{"formula": "amorphous InGaZnO4 of low density (5.53 g/cm³)", "case": "O atom (bonded to 1 Ga and 3 Zn; 3.43 Å from the defect) at an O vacancy holding two H (charge +2; as one H on metal and a hydroxyl; the missing O was bonded to 1 In, 1 Ga and 1 Zn; nearest metals Zn at 1.9 Å, In at 2.1 Å, Ga at 2.7 Å, Zn at 3.4 Å and Zn at 3.4 Å)", "xc": "LAK on r2SCAN geometries", "remark": "such values missed their lab check; a learned potential made the glass", "quadrupole coupling C_Q of ¹⁷O [MHz]": 1.91}